First-principles data

Re25Ge4 in I-43m by r²SCAN → density 18.84 g/cm³, cohesive energy 6.90 eV/atom, states at Fermi level 0.841 per eV per atom
GaCo₁₅Zn₇CaS₃₂ in R3m by r²SCAN → density 4.55 g/cm³, energy above competing phases 52 meV/atom, cohesive energy 3.89 eV/atom
ε1-copper germanide in Pmmn by OFR2 → density 8.97 g/cm³, states at Fermi level 0.27 per eV per atom
Co₃CeB₂ in P6/mmm by r²SCAN → density 8.53 g/cm³, energy above competing phases -13 meV/atom, cohesive energy 5.48 eV/atom, states at Fermi level 0.42 per eV per atom